First-principles data

Cd$_{2}$Mg$_{6}$S$_{3}$Te$_{9}$Zn$_{4}$ in Pm by MACE-MPA-0 (machine-learned potential) -> energy of mixing from Mg3CdZn2S6 and Mg3CdZn2Te6 in the R3m structure 57.04 meV/atom